Calculated properties

r²SCAN+rVV10 predicts that the reaction P-O + HBr → P-Br + H-O of one molecule with one P-O bond in BPSG oxide with atomic ratios B/Si = 3/14 and P/Si = 2/14 (simulation cell Si<sub>28</sub>B<sub>6</sub>P<sub>4</sub>O<sub>75</sub>) (at one 1.56 Å bond picked for a low transition state, with the attacked P bonded to 4 O, and the leaving O to 1 B and 1 P at an angle of 110° to the bond, at the transition state) (remark: the glass is a bond-switching model; other bonds change too; the highest of 3 saddles; a higher saddle may lie on the way) has a P···O separation of the attacked centre and the leaving atom of 2.16 Å, a r(P_attacked–Br_molecule) of 2.19 Å, a separation of the migrating hydrogen from the molecule-derived bromine of 3.28 Å and a leaving O–transferred H separation of 0.97 Å.

PBEsol ΔSCF on r²SCAN+rVV10 geometries gives a Cl atom (bonded to 3 Co of the surface; one of 2 alike) of the adsorbed product of the step TiCl3* → TiCl2* + Cl* (earlier: TiCl4 dissociates at its bond to Cl) on bare (0001)-oriented cobalt surface (coverage 1.19 per nm²) (remark: its lab check passed, but had no case like this; the product may have lower forms) a BE(Cl 2p3/2) relative to the Fermi edge with single-line experimental calibration of 198.68 eV.

HSE06 on r²SCAN geometries gives an O atom (bonded to 2 In and 2 Ga; to 1 In and 2 Ga without the defect; 2.87 Å from the defect) at interstitial H (charge -1; as a hydroxyl; nearest metals Ga at 2.3 Å, In at 2.5 Å, In at 2.5 Å, In at 2.8 Å and Ga at 3.1 Å) in amorphous In-Ga-O with In:Ga = 1:2 (remark: such values missed their lab check; a learned potential made the glass; metals trap two of the electrons, and in HSE06 such forms are almost never as stable as charge +1; includes a lasting rearrangement of the glass) an oxygen-17 quadrupolar coupling C_Q of -2.47 MHz.

r2SCAN gives a La–N defect pair (La<sub>Hf</sub>–N<sub>O</sub>) in HZO [Pc, no. 7] (polar orthorhombic phase, Hf and Zr in alternate (001) planes, charge +2, at a 4-fold site of O, C1 symmetry, local vibrational mode: the highest of 2) a proportion of the vibrational mode's kinetic energy localised on the nitrogen of the defect of 0.55, a fraction of the mode's kinetic energy on one O atom 1.44 Å from the defect N atom of 0.26 and a fraction of the mode's kinetic energy on one O atom 1.45 Å from the defect N atom of 0.18.

r²SCAN+rVV10 with spin–orbit coupling gives interstitial Mo inside the layer in free-standing monolayer MoSi2N4 (remark: such values missed their lab check) a charge-state transition level (2+/+) referenced to the VBM of -0.40 eV, a charge-state transition level (2+/+) under the CBM of 2.30 eV and a vacuum-aligned ε(+2/+1) of -5.88 eV.

PBEsol predicts that TaN (WC-type), defect-free bulk (pulled normal to (0001) at 0 K with the lateral lattice held and no shear, in its smallest cell, which allows no slip) (remark: not checked against measurements) has an ideal tensile strength (ITS, max. normal stress) of 112.9 GPa.

r²SCAN+rVV10 + harmonic transition-state theory on rescaled r²SCAN geometries and vibrations gives migration of the Br interstitial in platinum [Fm-3m, no. 225] (remark: not checked against measurements; run without spin, though r2SCAN would give the crystal moments; the small cell strains the interstitial, raising its energy; the small cell strains the saddle, raising its energy; most of the impurity would be trapped at vacancies, so a measured diffusivity would be lower) a common logarithm of the diffusion constant in m² s⁻¹ at 100 °C of -13.1, a common logarithm of the diffusion constant in m² s⁻¹ at 400 °C of -10.1, a common logarithm of the diffusion constant in m² s⁻¹ at 800 °C of -8.7, a diffusion E<sub>a</sub> (local Arrhenius slope, 400 °C) of 0.50 eV and a log10 D<sub>0</sub> (D<sub>0</sub> in m²/s, T = 400 °C) of -6.4.

DD-r²SCAN predicts that Mg on Hf's site next to a vacancy of O in monoclinic HfO2 [P21/c] (on the O site with 3 Hf neighbours at a mean 2.08 Å, net spin 1 μB at charge +1 and 0 μB at charge 0) (remark: one charge is never the lowest (negative U); from an extrapolated curve; such barriers missed their lab check, and real ones can be far lower) has a Marcus-theory energy barrier to electron capture, initial charge +1 of 2.49 eV.

HSE06 predicts that substitutional As on the Cd site (As<sub>Cd</sub>) in Cd1 Mg3 Te4 [P-43m, no. 215] (an ordered alloy) (remark: spin-orbit coupling matters here, and is left out; the host's gap may be too narrow) has a charge-state transition level (+/0) referenced to the VBM of 1.61 eV, a charge-state transition level (+/0) under the CBM of 1.14 eV, a charge-state transition level (0/−) referenced to the VBM of 1.98 eV and a charge-state transition level (0/−) under the CBM of 0.77 eV.

r²SCAN+rVV10 gives the reaction Al(CH3)3(g) + H* → Al(CH3)2* + CH4(g) (exchange with a surface group; the molecule's C atom bonds to the surface group's H atom, and the rest of the molecule stays on the surface) at a surface N atom on H-covered InN(000-1) (H on three top atoms in four, 1.30 nm² cell) (remark: not checked against measurements) an adsorption energy prior to reaction, negative for binding of -2.44 eV, a reaction energy ΔE, separated reactants → separated products of -1.22 eV, an energy of reaction from isolated reactants to adsorbed products, before any product desorbs of -1.42 eV and a desorption energy E<sub>des</sub> (gaseous product) of 0.20 eV.

rev-vdW-DF2//r²SCAN+rVV10 predicts that the reaction In (adatom) + Si (top layer) → In (top layer) + Si (adatom) (an adatom's exchange into the top layer) on clean strained-Si (001) surface (2×1, +1.5% in-plane strain) (2.44 nm² cell) (remark: not checked against measurements; its electronic state is in doubt) has an E<sub>rxn</sub> of 0.77 eV.

r2SCAN gives interstitial H near the interface of Si<sub>3</sub>N<sub>4</sub> on the polar faces of Al<sub>0.25</sub>Ga<sub>0.75</sub>N (0.1 Å into the amorphous Si3N4 from interface 2, the N face, (000-1), of Al0.25Ga0.75N against Si3N4, bonded to 1 N at charge +1, bonded to 1 Si at charge -1) (remark: one site in one model; one charge is only metastable; the H stays a proton, with its electrons on the stack's own atoms; the same calculation in HSE06 missed its lab check) a (+1/0) charge transition level above the VBM of Al<sub>0.25</sub>Ga<sub>0.75</sub>N of 4.44 eV.

HSE06 on r²SCAN geometries predicts that a Zn atom (bonded to 4 O; 3.17 Å from the defect) at an O vacancy holding two H (charge +2; as one H on metal and a hydroxyl; the missing O was bonded to 4 In; nearest metals In at 2.1 Å, In at 2.3 Å, In at 2.3 Å, In at 2.7 Å and Zn at 3.7 Å) in amorphous In-Zn-O with In:Zn = 2:1 (remark: such values missed their lab check; a learned potential made the glass) has a ⁶⁷Zn quadrupolar coupling constant C_Q of 28.2 MHz.

r²SCAN-D4/SMD//B3LYP-D4 predicts that the process H<sub>2</sub>O + GeF<sub>2</sub>(OH)(GeH<sub>3</sub>) → GeH<sub>4</sub> + GeF<sub>2</sub>(OH)<sub>2</sub> in the aqueous phase (undissociated molecules at 1 mol/L in pure water, no explicit solvent) (remark: checked against only a few measurements) has a Gibbs free energy change for the reaction at 25 °C of 10.8 kJ mol⁻¹.

r2SCAN gives Hf on Si's site next to Hf on Si's site in beta-Si3N4 [P63/m] (charge -2, atom: Hf with 5 N at 1.99 to 2.75 Å, part of the defect) a ground-state Bader charge of Hf of 2.11 e.

harmonic transition-state theory on r²SCAN+rVV10//rev-vdW-DF2 gives the reaction AlH3(N(CH3)3)* → AlH3* + N(CH3)3* on Al/Co-terminated CoAl(110) precovered with 6.6 Cl per nm² (0.91 nm² cell) (remark: the same calculation in rev-vdW-DF2 missed its lab check on clean surfaces' barriers; no saddle was found on the path; the slab's lower magnetic state isn't used; may be too fast, as any rise to the separated fragments isn't counted) a base-10 logarithm of the reaction probability per incident gas molecule at 300 °C, if not blocked by the layer of 0.0.

rev-vdW-DF2 predicts that RhCl(PF3)2* → RhCl(PF3)* + PF3* on Rh(111) precovered with 23.5 B atoms/nm² (1.57 nm² cell) (remark: the layer has a lower arrangement that the search missed; the barrier may be far too high, as the path may not begin at the reactant's lowest pose; the surface itself rearranges; the search may have missed a lower arrangement of the layer) has a breaking Rh-P bond distance at the TS of 3.17 Å, a magnitude of the TS imaginary frequency with the slab atoms held fixed of 46 cm⁻¹, a q<sub>ads</sub>(TS), net Bader charge of -0.68 e and a ZPE correction to the forward barrier of -0.04 eV.

HSE06 ΔSCF on r²SCAN geometries gives an Al–Sn defect pair (Al<sub>Ga</sub>–Sn<sub>Ga</sub>) in wurtzite gallium nitride (charge +1, atom: Al with 4 N at 1.87 to 1.91 Å, part of the defect) (remark: such values missed their lab check, which had only other elements) an Al 2p BE shift referenced to the aluminum-on-gallium defect with charge 0 of 0.44 eV.

harmonic transition-state theory on optB88-vdW//rev-vdW-DF2 predicts that the bond-breaking step SiH<sub>3</sub>CH<sub>3</sub>* → CH<sub>3</sub>* + SiH<sub>3</sub>* on Co/Si-terminated CoSi(100) with a pre-adsorbed iPr-dad layer of 0.6 nm⁻² (1.56 nm² cell, iPr-dad: 1,4-diisopropyl-1,4-diazabutadiene) (remark: the same calculation in rev-vdW-DF2 missed its lab check on clean surfaces' barriers; the barrier may be too high, as the path starts above the reactants' lowest state) has a log10 of the reverse reaction rate per site in s⁻¹ at unit coverages and 300 °C of 2.4 and a base-10 logarithm of the reaction probability per incident gas molecule at 300 °C, if not blocked by the layer of -3.4.

r2SCAN gives an O atom (bonded to 1 In and 2 Ga; 3.05 Å from the defect) at an O vacancy (charge +2; the missing O was bonded to 1 In and 2 Ga; nearest metals Ga at 2.1 Å, Ga at 2.3 Å, In at 2.4 Å, Ga at 3.1 Å and Ga at 3.2 Å) in amorphous In-Ga-O with In:Ga = 1:5 (remark: such values missed their lab check; a learned potential made the glass; includes a lasting rearrangement of the glass) an oxygen-17 quadrupolar coupling C_Q of 5.07 MHz and an EFG asymmetry parameter η of 0.38.

HSE06 on r²SCAN geometries predicts that an O atom (bonded to 3 In and 1 Ga; to 2 In and 1 Ga without the defect; 3.04 Å from the defect) at an O vacancy holding one H (charge -1; as H on metal; the missing O was bonded to 2 In and 2 Zn; nearest metals Zn at 1.7 Å, Zn at 1.9 Å, In at 2.4 Å, Zn at 2.5 Å and Ga at 3.2 Å) in amorphous phase of In-Ga-Zn-O with 3:1:1 cation stoichiometry (remark: such values missed their lab check; a learned potential made the glass; it may ionize in a larger cell; metals trap two of the electrons, and in HSE06 such forms are almost never as stable as charge +1; includes a lasting rearrangement of the glass) has an oxygen-17 quadrupolar coupling C_Q of 3.85 MHz.

r2SCAN gives a Ga atom (with a share of the trapped electrons; neighbours O at 1.88, 1.92 and 1.95 Å; nearest metal Ga at 2.49 Å; 4.66 Å from the defect) at interstitial H (charge -1; as a hydroxyl; nearest metals Ga at 2.4 Å, Ga at 2.5 Å, Ga at 2.6 Å, Ga at 2.6 Å and Ga at 2.9 Å) in amorphous Ga-Zn-O with Ga:Zn = 5:1 (remark: such values missed their lab check; a learned potential made the glass; metals trap two of the electrons; includes a lasting rearrangement of the glass; the sign means little, as η is near 1) a ⁷¹Ga quadrupolar coupling constant C_Q of 15.5 MHz and an EFG asymmetry parameter η of 0.92.

r2SCAN predicts that decohesion at a (0001) layer of rhodium atoms substituting for ruthenium in ruthenium [P6<sub>3</sub>/mmc, no. 194] (3.95 Rh per nm² or 1 per 4 primitive cells of the plane, neutral cell, cut between atomic planes 2.13 Å apart) has a traction at a rigid opening displacement of 0.25 Å of 31.7 GPa, a traction at a rigid opening displacement of 0.45 Å of 37.9 GPa, a traction at a rigid opening displacement of 0.52 Å of 38.2 GPa, a traction at a rigid opening displacement of 0.65 Å of 37.4 GPa, a traction at a rigid opening displacement of 0.9 Å of 33.0 GPa and a traction at a rigid opening displacement of 1.4 Å of 20.8 GPa.

r²SCAN on HSE06 geometries gives substitutional Ni on the Ti site (Ni<sub>Ti</sub>) in rutile titanium dioxide (charge +1, spin 1/2, about C1 symmetry, nucleus: Ti with 6 O at 1.82 to 2.24 Å, 2.24 Å from the atom with the most spin) (remark: this charge is never the stable one; the ground state is unsure) a site spin magnetisation (Voronoi-cell integration) of -0.016 electrons.